Calculated properties

Formula	System	Method	Remark	Result
Zn on Si's site near the interface of pseudomorphic Si0.75Ge0.25 on Si(001)	2.0 Å into the Si from interface 1, at a site bonded to 4 Si	DFT (r2SCAN)	one site in one model; one charge is only metastable; a charge may be bound only by the small cell; the same calculation in HSE06 missed its lab check	transition level above valence band of Si0.75Ge0.25 (+1/0) -0.23 eV
interstitial H at the interface between SiO2 and Si0.75Ge0.25(110) strained to the Si lattice	0.3 Å into the Si0.75Ge0.25 from interface 1, bonded to 2 Si at charge +1, bonded to 1 Si at charge -1	hybrid DFT (HSE06)	one site in one model; this method missed its lab check	transition level above valence band of Si0.75Ge0.25 (+1/-1) 0.52 eV; transition level below conduction band of Si0.75Ge0.25 (+1/-1) 0.37 eV; transition level above valence band of amorphous SiO2 (+1/-1) 4.33 eV; transition level below conduction band of amorphous SiO2 (+1/-1) 3.14 eV